Computed values

Within r2SCAN, In5Se (space group C2/m) is found to have a nearest-neighbour bond length d(In–Se) of 2.90 angstrom and a minimum In–In interatomic distance of 3.03 angstrom.

Within r2SCAN, monoclinic Sc2CrMn3 (space group C2, monoclinic) is found to have a nearest-neighbour bond length d(Cr–Mn) of 2.54 angstrom, a minimum Mn–Mn interatomic distance of 2.58 angstrom and a nearest-neighbour bond length d(Sc–Cr) of 2.99 angstrom.

Within r2SCAN+rVV10, monoclinic LaIn2AlSe6 (space group C2/c, monoclinic) is found to have a nearest-neighbour bond length d(Al–Se) of 2.36 angstrom, a nearest-neighbour bond length d(In–Se) of 2.55 angstrom and a nearest-neighbour bond length d(La–Se) of 3.02 angstrom.

orthorhombic NaOH·4H2O (space group P212121, orthorhombic) was studied in r2SCAN+rVV10, where its nearest-neighbour bond length d(O–H) equals 0.97 angstrom and its nearest-neighbour bond length d(Na–O) equals 2.30 angstrom.

tetragonal Y4CuAl3 (space group P4/mmm, tetragonal) was studied in r2SCAN, where its nearest-neighbour bond length d(Y–Cu) equals 3.00 angstrom and its nearest-neighbour bond length d(Y–Al) equals 3.12 angstrom.

orthorhombic BaAg6Au6 (space group Immm, orthorhombic) was studied in r2SCAN, where its minimum Ag–Ag interatomic distance equals 2.76 angstrom, its minimum Au–Au interatomic distance equals 2.77 angstrom, its nearest-neighbour bond length d(Ag–Au) equals 2.79 angstrom and its nearest-neighbour bond length d(Ba–Ag) equals 3.43 angstrom.

rhombohedral Ba2NiPd (space group R3m, rhombohedral) was studied in r2SCAN+rVV10, where its nearest-neighbour bond length d(Ni–Pd) equals 2.52 angstrom, its nearest-neighbour bond length d(Ba–Ni) equals 3.25 angstrom and its nearest-neighbour bond length d(Ba–Pd) equals 3.25 angstrom.

Within r2SCAN+U, Bi2CoTiO6 (space group R3) is found to have a nearest-neighbour bond length d(Ti–O) of 1.89 angstrom, a nearest-neighbour bond length d(Co–O) of 2.04 angstrom and a nearest-neighbour bond length d(Bi–O) of 2.24 angstrom.

Within r2SCAN, monoclinic CaMg(TeO3)2 (space group C2/c, monoclinic) is found to have a nearest-neighbour bond length d(Te–O) of 1.85 angstrom, a nearest-neighbour bond length d(Mg–O) of 1.92 angstrom and a nearest-neighbour bond length d(Ca–O) of 2.22 angstrom.

orthorhombic Ba6Ag5Ge (space group Immm, orthorhombic) was studied in r2SCAN, where its nearest-neighbour bond length d(Ba–Ge) equals 3.43 angstrom and its nearest-neighbour bond length d(Ba–Ag) equals 3.49 angstrom.

Within r2SCAN+rVV10, monoclinic Cs3LaEr2Se6 (space group C2/m, monoclinic) is found to have a nearest-neighbour bond length d(Er–Se) of 2.87 angstrom, a nearest-neighbour bond length d(La–Se) of 3.00 angstrom and a nearest-neighbour bond length d(Cs–Se) of 3.51 angstrom.

Within r2SCAN+rVV10, triclinic C9H7FeO4 (space group P-1, triclinic) is found to have a nearest-neighbour bond length d(H–C) of 1.08 angstrom, a nearest-neighbour bond length d(C–O) of 1.15 angstrom, a minimum C–C interatomic distance of 1.42 angstrom and a nearest-neighbour bond length d(Fe–C) of 1.74 angstrom.

Within r2SCAN+U, trigonal Sr3CrSb2O9 (space group P-3m1, trigonal) is found to have a nearest-neighbour bond length d(Sb–O) of 1.98 angstrom, a nearest-neighbour bond length d(Cr–O) of 2.01 angstrom and a nearest-neighbour bond length d(Sr–O) of 2.79 angstrom.

Within r2SCAN, BaEuSi (space group Pnma) is found to have a nearest-neighbour bond length d(Eu–Si) of 3.14 angstrom and a nearest-neighbour bond length d(Ba–Si) of 3.40 angstrom.

Within r2SCAN+rVV10, triclinic C9H17Cl4N3O5Pt (space group P-1, triclinic) is found to have a nearest-neighbour bond length d(N–Pt) of 2.02 angstrom, a nearest-neighbour bond length d(H–Cl) of 2.17 angstrom and a nearest-neighbour bond length d(Pt–Cl) of 2.32 angstrom.

Within r2SCAN+rVV10, monoclinic C14H18Cl2N2S2 (space group P21/c, monoclinic) is found to have a nearest-neighbour bond length d(H–N) of 1.06 angstrom, a nearest-neighbour bond length d(C–H) of 1.08 angstrom, a nearest-neighbour bond length d(C–N) of 1.34 angstrom, a nearest-neighbour bond length d(C–S) of 1.81 angstrom and a nearest-neighbour bond length d(H–Cl) of 1.95 angstrom.

Within r2SCAN+U, trigonal Ba3Co3(TeO6)(PO4)2 (space group P321, trigonal) is found to have a nearest-neighbour bond length d(P–O) of 1.53 angstrom, a nearest-neighbour bond length d(Co–O) of 1.92 angstrom, a nearest-neighbour bond length d(Te–O) of 1.93 angstrom and a nearest-neighbour bond length d(Ba–O) of 2.63 angstrom.

cubic NbWCr2 (space group Fm-3m, cubic) was studied in r2SCAN, where its nearest-neighbour bond length d(Nb–Cr) equals 2.64 angstrom and its nearest-neighbour bond length d(W–Cr) equals 2.64 angstrom.

Within r2SCAN, rhombohedral CsLi6TaO6 (space group R-3m, rhombohedral) is found to have a nearest-neighbour bond length d(Li–O) of 1.96 angstrom, a nearest-neighbour bond length d(Ta–O) of 2.02 angstrom and a nearest-neighbour bond length d(Cs–Li) of 3.00 angstrom.

Within r2SCAN, tetragonal Pt5Ag4 (space group I4/mmm, tetragonal) is found to have a nearest-neighbour bond length d(Pt–Ag) of 2.81 angstrom and a minimum Pt–Pt interatomic distance of 2.81 angstrom.

Within r2SCAN, orthorhombic Pt6Zn5Ga (space group Immm, orthorhombic) is found to have a nearest-neighbour bond length d(Pt–Ga) of 2.63 angstrom and a nearest-neighbour bond length d(Pt–Zn) of 2.64 angstrom.

Within r2SCAN, orthorhombic ScTiPd4 (space group Cmcm, orthorhombic) is found to have a nearest-neighbour bond length d(Ti–Pd) of 2.61 angstrom, a nearest-neighbour bond length d(Sc–Pd) of 2.72 angstrom and a minimum Pd–Pd interatomic distance of 2.73 angstrom.

Within r2SCAN+rVV10, hexagonal FrUTe2 (space group P63/mmc, hexagonal) is found to have a nearest-neighbour bond length d(U–Te) of 3.20 angstrom and a nearest-neighbour bond length d(Fr–Te) of 3.86 angstrom.

Within r2SCAN+U, Ba2Fe3HP6O22 (space group P-1) is found to have a nearest-neighbour bond length d(H–O) of 1.19 angstrom, a nearest-neighbour bond length d(P–O) of 1.50 angstrom, a nearest-neighbour bond length d(Fe–O) of 1.92 angstrom and a nearest-neighbour bond length d(Ba–O) of 2.71 angstrom.